Calculations on an As monovacancy neighboring an O dopant on an As site in zinc-blende AsGa (overall spin moment 0 μB when the defect charge is +2, 1 μB when it is +1, metastable arrangement when it is +2) with DFT-r2SCAN (remark: one charge is never the lowest (negative U); one vibration describes it poorly; such values missed their lab check) yield a SHR in charge state +2, from the geometry of charge state +1 of 43, an effective vibrational quantum ħΩ at charge +2 along the generalized coordinate Q between charge states +2 and +1 of 10 meV, a SHR in charge state +1, from the geometry of charge state +2 of 44, an effective vibrational quantum ħΩ at charge +1 along the generalized coordinate Q between charge states +2 and +1 of 9 meV and an emission FWHM at 0 K for electron capture in charge state +2 of 0.12 eV.

Calculations on the Σ5 (310)[001] symmetric tilt grain boundary in bcc Mo (tension ⊥ GB, T = 0 K, fixed lateral cell, 52-site bicrystal, min. width 5.2 Å, GB–GB distance 13 Å, E_cut 520 eV, ε vs. clean bicrystal length, tension > 0) with DFT-PBEsol (remark: not fully relaxed) yield a stress along the loading direction at 12% strain of 17.9 GPa.